transition-state theory with Eckart tunneling on ωB97M-V//ωB97X-D3(BJ) run on ligand-exchange pathway from ReF₆ + SiH₂Cl₂ to ReHF₅ + SiHCl₂F in the gas phase (remark: not checked against measurements; strong spin-orbit coupling is left out) finished: log10 k_HPL at 100 °C (k in cm³/molecule/s) = -26.2, log10 k_HPL at 200 °C (k in cm³/molecule/s) = -23.8, log10 k_HPL at 300 °C (k in cm³/molecule/s) = -22.2, log10 k_HPL at 400 °C (k in cm³/molecule/s) = -21.0
transition-state theory with Eckart tunneling on r2SCAN-D4//ωB97X-D3(BJ) run on ligand-exchange pathway from AlH(CH₃)₂ + SnCl₄ to AlH(CH₃)Cl + Sn(CH₃)Cl₃ in the gas phase (remark: not checked against measurements; overstated, as the saddle lies below the reactants) finished: log10 k_HPL at 100 °C (k in cm³/molecule/s) = -14.6, log10 k_HPL at 200 °C (k in cm³/molecule/s) = -14.6, log10 k_HPL at 300 °C (k in cm³/molecule/s) = -14.6, log10 k_HPL at 400 °C (k in cm³/molecule/s) = -14.6
transition-state theory with Eckart tunneling on ωB97M-V//ωB97X-D3(BJ) run on WOCl₄ + CH₃CH₂OH → WO(CH₃CH₂O)Cl₃ + HCl (gas-phase protonolysis) (remark: this method missed its lab check on rates; overstated, as the saddle lies below the reactants) finished: log10 k_HPL at 100 °C (k in cm³/molecule/s) = -13.7, log10 k_HPL at 200 °C (k in cm³/molecule/s) = -13.9, log10 k_HPL at 300 °C (k in cm³/molecule/s) = -14.0, log10 k_HPL at 400 °C (k in cm³/molecule/s) = -14.1
transition-state theory with Eckart tunneling on PBE0-D3(BJ)//ωB97X-D3(BJ) run on TaClI₄ + HCl → TaCl₂I₃ + HI (gas-phase protonolysis) (remark: the same calculation in ωB97M-V missed its lab check on rates) finished: log10 k_HPL at 100 °C (k in cm³/molecule/s) = -14.5, log10 k_HPL at 200 °C (k in cm³/molecule/s) = -14.2, log10 k_HPL at 300 °C (k in cm³/molecule/s) = -14.0, log10 k_HPL at 400 °C (k in cm³/molecule/s) = -13.8
transition-state theory with Eckart tunneling on PBE0-D3(BJ)//ωB97X-D3(BJ) run on ligand-exchange pathway from SiCl₂(CH₃)₂ + Al(CH₃)₃ to SiCl(CH₃)₃ + Al(CH₃)₂Cl in the gas phase (remark: not checked against measurements) finished: log10 k_HPL at 100 °C (k in cm³/molecule/s) = -27.4, log10 k_HPL at 200 °C (k in cm³/molecule/s) = -24.9, log10 k_HPL at 300 °C (k in cm³/molecule/s) = -23.2, log10 k_HPL at 400 °C (k in cm³/molecule/s) = -22.0
transition-state theory with Eckart tunneling on r2SCAN-D4//ωB97X-D3(BJ) run on SiHCl₂OCH₃ + CH₃OH → SiHCl(OCH₃)₂ + HCl (gas-phase protonolysis) (remark: the same calculation in ωB97M-V missed its lab check on rates; part of the path wasn't followed, so the barrier may be higher) finished: log10 k_HPL at 100 °C (k in cm³/molecule/s) = -21.0, log10 k_HPL at 200 °C (k in cm³/molecule/s) = -19.7, log10 k_HPL at 300 °C (k in cm³/molecule/s) = -18.8, log10 k_HPL at 400 °C (k in cm³/molecule/s) = -18.2
transition-state theory with Eckart tunneling on ωB97M-V//ωB97X-D3(BJ) run on gas-phase ligand exchange Ir(EtCp)(CO)2 + AlCl3 → IrCl(CO)2 + Al(EtCp)Cl2 (remark: not checked against measurements; in ωB97M-V at 300 °C it's limited by the products' separation, so only an upper bound; the pair may be trapped as a complex) finished: log10 k_HPL at 100 °C (k in cm³/molecule/s) = -30.2, log10 k_HPL at 200 °C (k in cm³/molecule/s) = -25.6, log10 k_HPL at 300 °C (k in cm³/molecule/s) = -22.6, log10 k_HPL at 400 °C (k in cm³/molecule/s) = -20.5
transition-state theory with Eckart tunneling on PW6B95-D3(BJ)//ωB97X-D3(BJ) run on gas-phase abstraction Ru(MeCp)2 + CH3 → Ru(cyclo[C(CH2)CHCHCHCH])(MeCp) + CH4 (remark: not checked against measurements) finished: log10 k_HPL at 100 °C (k in cm³/molecule/s) = -16.3, log10 k_HPL at 200 °C (k in cm³/molecule/s) = -15.7, log10 k_HPL at 300 °C (k in cm³/molecule/s) = -15.2, log10 k_HPL at 400 °C (k in cm³/molecule/s) = -14.8
transition-state theory with Eckart tunneling on PBE0-D3(BJ)//ωB97X-D3(BJ) run on gas-phase protolysis MnCp2 + HBr → MnCpBr + CpH (remark: the same calculation in ωB97M-V missed its lab check on rates; a ground state's spin is unsure) finished: log10 k_HPL at 100 °C (k in cm³/molecule/s) = -13.5, log10 k_HPL at 200 °C (k in cm³/molecule/s) = -13.4, log10 k_HPL at 300 °C (k in cm³/molecule/s) = -13.3, log10 k_HPL at 400 °C (k in cm³/molecule/s) = -13.2
transition-state theory with Eckart tunneling on PW6B95-D3(BJ)//ωB97X-D3(BJ) run on the gas-phase abstraction SiH(N(CH3)2)3 + H → SiH(N(CH2)(CH3))(N(CH3)2)2 + H2 finished: log10 k_HPL at 100 °C (k in cm³/molecule/s) = -10.9, log10 k_HPL at 200 °C (k in cm³/molecule/s) = -10.7, log10 k_HPL at 300 °C (k in cm³/molecule/s) = -10.6, log10 k_HPL at 400 °C (k in cm³/molecule/s) = -10.5
transition-state theory with Eckart tunneling on ωB97M-V//ωB97X-D3(BJ) run on the gas-phase protolysis GeCl(OH)3 + H2O → Ge(OH)4 + HCl (remark: this method missed its lab check on rates) finished: log10 k_HPL at 100 °C (k in cm³/molecule/s) = -21.2, log10 k_HPL at 200 °C (k in cm³/molecule/s) = -19.9, log10 k_HPL at 300 °C (k in cm³/molecule/s) = -19.0, log10 k_HPL at 400 °C (k in cm³/molecule/s) = -18.3
transition-state theory with Eckart tunneling on PBE0-D3(BJ)//ωB97X-D3(BJ) run on Ti(CH₃)Cl₃ + CH₃CH(CH₃)OH → Ti(CH₃CH(CH₃)O)(CH₃)Cl₂ + HCl (protonolysis, gas phase) (remark: the same calculation in ωB97M-V missed its lab check on rates) finished: log10 k_HPL at 100 °C (k in cm³/molecule/s) = -16.2, log10 k_HPL at 200 °C (k in cm³/molecule/s) = -16.1, log10 k_HPL at 300 °C (k in cm³/molecule/s) = -16.0, log10 k_HPL at 400 °C (k in cm³/molecule/s) = -15.9
transition-state theory with Eckart tunneling on PBE0-D3(BJ)//ωB97X-D3(BJ) run on the gas-phase ligand exchange RuOF4 + SiCl4 → RuOClF3 + SiCl3F (remark: not checked against measurements) finished: log10 k_HPL at 100 °C (k in cm³/molecule/s) = -23.8, log10 k_HPL at 200 °C (k in cm³/molecule/s) = -21.9, log10 k_HPL at 300 °C (k in cm³/molecule/s) = -20.6, log10 k_HPL at 400 °C (k in cm³/molecule/s) = -19.7
transition-state theory with Eckart tunneling on PW6B95-D3(BJ)//ωB97X-D3(BJ) run on PtCl₂(CO)₂ + H₂O₂ → Pt(OOH)Cl(CO)₂ + HCl (gas-phase protonolysis) (remark: the same calculation in ωB97M-V missed its lab check on rates) finished: log10 k_HPL at 100 °C (k in cm³/molecule/s) = -24.9, log10 k_HPL at 200 °C (k in cm³/molecule/s) = -22.8, log10 k_HPL at 300 °C (k in cm³/molecule/s) = -21.3, log10 k_HPL at 400 °C (k in cm³/molecule/s) = -20.3
transition-state theory with Eckart tunneling on ωB97M-V//ωB97X-D3(BJ) run on Ti(CH₃O)Br₃ + CH₃OH → Ti(CH₃O)₂Br₂ + HBr (gas-phase protonolysis) (remark: this method missed its lab check on rates) finished: log10 k_HPL at 100 °C (k in cm³/molecule/s) = -16.8, log10 k_HPL at 200 °C (k in cm³/molecule/s) = -16.3, log10 k_HPL at 300 °C (k in cm³/molecule/s) = -15.9, log10 k_HPL at 400 °C (k in cm³/molecule/s) = -15.6
transition-state theory with Eckart tunneling on PBE0-D3(BJ)//ωB97X-D3(BJ) run on the gas-phase ligand exchange NbH3Cp2 + AlH3 → NbH4Cp + AlH2Cp (remark: not checked against measurements; in ωB97M-V at 300 °C it's limited by the products' separation, so only an upper bound) finished: log10 k_HPL at 100 °C (k in cm³/molecule/s) = -36.9, log10 k_HPL at 200 °C (k in cm³/molecule/s) = -30.3, log10 k_HPL at 300 °C (k in cm³/molecule/s) = -25.9, log10 k_HPL at 400 °C (k in cm³/molecule/s) = -22.9
transition-state theory with Eckart tunneling on ωB97M-V//ωB97X-D3(BJ) run on ligand-exchange pathway from ZrCl₄ + GeH₄ to ZrHCl₃ + GeH₃Cl in the gas phase (remark: not checked against measurements) finished: log10 k_HPL at 100 °C (k in cm³/molecule/s) = -33.1, log10 k_HPL at 200 °C (k in cm³/molecule/s) = -28.9, log10 k_HPL at 300 °C (k in cm³/molecule/s) = -26.1, log10 k_HPL at 400 °C (k in cm³/molecule/s) = -24.1
transition-state theory with Eckart tunneling on CCSD(T)//ωB97X-D3(BJ) run on IrHF₅ + H₂ → IrH₂F₄ + HF (gas-phase protonolysis) (remark: the same calculation in ωB97M-V missed its lab check on rates; one step's saddle wasn't found in DFT; needs a change of spin, so may be far slower; a far lower saddle may exist; a path in another spin may be far faster; strong spin-orbit coupling is left out; its basis overbinds saddles with such heavy atoms, so the barrier is probably too low) finished: log_10(k/cm³ molecule⁻¹ s⁻¹) for the S = 1/2 pathway at 100 °C and p → ∞ = -34.6, log_10(k/cm³ molecule⁻¹ s⁻¹) for the S = 1/2 pathway at 200 °C and p → ∞ = -30.0, log_10(k/cm³ molecule⁻¹ s⁻¹) for the S = 1/2 pathway at 300 °C and p → ∞ = -26.8, log_10(k/cm³ molecule⁻¹ s⁻¹) for the S = 1/2 pathway at 400 °C and p → ∞ = -24.4
transition-state theory with Eckart tunneling on ωB97M-V//ωB97X-D3(BJ) run on gas-phase ligand exchange Cu(P(CH3)3)Cp + Al(CH3)3 → Cu(P(CH3)3)(CH3) + Al(CH3)2Cp (remark: not checked against measurements; in ωB97M-V at 300 °C it's limited by the products' separation, so only an upper bound; overstated, as the saddle lies below the reactants) finished: log10 k_HPL at 100 °C (k in cm³/molecule/s) = -18.2, log10 k_HPL at 200 °C (k in cm³/molecule/s) = -16.3, log10 k_HPL at 300 °C (k in cm³/molecule/s) = -15.1, log10 k_HPL at 400 °C (k in cm³/molecule/s) = -14.3
transition-state theory with Eckart tunneling on ωB97M-V//ωB97X-D3(BJ) run on the gas-phase protolysis SiCl4 + PH3 → PH2SiCl3 + HCl (remark: this method missed its lab check on rates) finished: log10 k_HPL at 100 °C (k in cm³/molecule/s) = -38.6, log10 k_HPL at 200 °C (k in cm³/molecule/s) = -33.1, log10 k_HPL at 300 °C (k in cm³/molecule/s) = -29.5, log10 k_HPL at 400 °C (k in cm³/molecule/s) = -26.9
transition-state theory with Eckart tunneling on ωB97M-V//ωB97X-D3(BJ) run on gas-phase protolysis MoHCp2(OH) + H2O → MoCp2(OH)2 + H2 (remark: this method missed its lab check on rates) finished: log10 k_HPL at 100 °C (k in cm³/molecule/s) = -39.9, log10 k_HPL at 200 °C (k in cm³/molecule/s) = -34.3, log10 k_HPL at 300 °C (k in cm³/molecule/s) = -30.6, log10 k_HPL at 400 °C (k in cm³/molecule/s) = -27.9
transition-state theory with Eckart tunneling on CCSD(T)//ωB97X-D3(BJ) run on ligand-exchange pathway from SiF₂(CH₃)₂ + Al(CH₃)₃ to SiF(CH₃)₃ + Al(CH₃)₂F in the gas phase (remark: not checked against measurements) finished: log10 k_HPL at 100 °C (k in cm³/molecule/s) = -24.9, log10 k_HPL at 200 °C (k in cm³/molecule/s) = -22.9, log10 k_HPL at 300 °C (k in cm³/molecule/s) = -21.5, log10 k_HPL at 400 °C (k in cm³/molecule/s) = -20.6
transition-state theory with Eckart tunneling on r2SCAN-D4//ωB97X-D3(BJ) run on gas-phase protolysis Ti(N(CH3)2)3Cp + HCOOH → Ti(N(CH3)2)3(HCOO) + CpH (remark: the same calculation in ωB97M-V missed its lab check on rates; part of the path wasn't followed, so the barrier may be higher) finished: log10 k_HPL at 100 °C (k in cm³/molecule/s) = -21.0, log10 k_HPL at 200 °C (k in cm³/molecule/s) = -19.9, log10 k_HPL at 300 °C (k in cm³/molecule/s) = -19.0, log10 k_HPL at 400 °C (k in cm³/molecule/s) = -18.4
transition-state theory with Eckart tunneling on r2SCAN-D4//ωB97X-D3(BJ) run on the gas-phase addition CrO2Cl2 + SiH2Cl2 → CrO(SiH2ClO)Cl3 (remark: not checked against measurements; part of the path wasn't followed, so the barrier may be higher; may be far slower at low pressure) finished: log10 k_HPL at 100 °C (k in cm³/molecule/s) = -28.5, log10 k_HPL at 200 °C (k in cm³/molecule/s) = -25.6, log10 k_HPL at 300 °C (k in cm³/molecule/s) = -23.7, log10 k_HPL at 400 °C (k in cm³/molecule/s) = -22.4
transition-state theory with Eckart tunneling on ωB97M-V//ωB97X-D3(BJ) run on BBr₃ + (CH₃)₂NNH₂ → BBr₂NHN(CH₃)₂ + HBr (gas-phase protonolysis) (remark: this method missed its lab check on rates; overstated, as the saddle lies below the reactants) finished: log10 k_HPL at 100 °C (k in cm³/molecule/s) = -14.1, log10 k_HPL at 200 °C (k in cm³/molecule/s) = -14.4, log10 k_HPL at 300 °C (k in cm³/molecule/s) = -14.6, log10 k_HPL at 400 °C (k in cm³/molecule/s) = -14.7
transition-state theory with Eckart tunneling on ωB97M-V//ωB97X-D3(BJ) run on gas-phase protolysis Ta((CH3)3CN)(N(CH3)2)3 + (CH3)2NNH2 → Ta(CH3N(CH3)NH)((CH3)3CN)(N(CH3)2)2 + HN(CH3)2 (remark: this method missed its lab check on rates) finished: log10 k_HPL at 100 °C (k in cm³/molecule/s) = -18.9, log10 k_HPL at 200 °C (k in cm³/molecule/s) = -18.5, log10 k_HPL at 300 °C (k in cm³/molecule/s) = -18.2, log10 k_HPL at 400 °C (k in cm³/molecule/s) = -17.9
transition-state theory with Eckart tunneling on PW6B95-D3(BJ)//ωB97X-D3(BJ) run on the gas-phase oxidative addition Pt(CH3)2(CO) + CH3CH2I → Pt(C2H5)(CH3)2I(CO) (remark: the same calculation in ωB97M-V missed its lab check on rates; may be far slower at low pressure; backside and radical paths weren't searched) finished: log10 k_HPL at 100 °C (k in cm³/molecule/s) = -20.6, log10 k_HPL at 200 °C (k in cm³/molecule/s) = -19.5, log10 k_HPL at 300 °C (k in cm³/molecule/s) = -18.8, log10 k_HPL at 400 °C (k in cm³/molecule/s) = -18.2
transition-state theory with Eckart tunneling on ωB97M-V//ωB97X-D3(BJ) run on Ta(CH₃)₂(OH)Cl₂ + H₂O → Ta(CH₃)(OH)₂Cl₂ + CH₄ (gas-phase protonolysis) (remark: this method missed its lab check on rates) finished: log10 k_HPL at 100 °C (k in cm³/molecule/s) = -18.2, log10 k_HPL at 200 °C (k in cm³/molecule/s) = -17.4, log10 k_HPL at 300 °C (k in cm³/molecule/s) = -16.8, log10 k_HPL at 400 °C (k in cm³/molecule/s) = -16.3
transition-state theory with Eckart tunneling on CCSD(T)//ωB97X-D3(BJ) run on the gas-phase abstraction IrH(CO)4 + O → Ir(CO)4 + OH (remark: not checked against measurements; overstated, as the saddle lies below the reactants; strong spin-orbit coupling is left out; its basis overbinds saddles with such heavy atoms, so the barrier is probably too low) finished: log10 k_HPL at 100 °C (k in cm³/molecule/s) = -12.4, log10 k_HPL at 200 °C (k in cm³/molecule/s) = -12.2, log10 k_HPL at 300 °C (k in cm³/molecule/s) = -12.1, log10 k_HPL at 400 °C (k in cm³/molecule/s) = -12.0
transition-state theory with Eckart tunneling on CCSD(T)//ωB97X-D3(BJ) run on TaH₂Br₃ + H₂ → TaH₃Br₂ + HBr (gas-phase protonolysis) (remark: the same calculation in ωB97M-V missed its lab check on rates; its basis overbinds saddles with such heavy atoms, so the barrier is probably too low) finished: log10 k_HPL at 100 °C (k in cm³/molecule/s) = -30.2, log10 k_HPL at 200 °C (k in cm³/molecule/s) = -26.2, log10 k_HPL at 300 °C (k in cm³/molecule/s) = -23.5, log10 k_HPL at 400 °C (k in cm³/molecule/s) = -21.7
transition-state theory with Eckart tunneling on PBE0-D3(BJ)//ωB97X-D3(BJ) run on gas-phase ligand exchange Pt(CH3)3Cp + SiH3N(CH3)2 → Pt(N(CH3)2)(CH3)2Cp + SiH3CH3 (remark: not checked against measurements) finished: log10 k_HPL at 100 °C (k in cm³/molecule/s) = -41.6, log10 k_HPL at 200 °C (k in cm³/molecule/s) = -36.4, log10 k_HPL at 300 °C (k in cm³/molecule/s) = -33.0, log10 k_HPL at 400 °C (k in cm³/molecule/s) = -30.6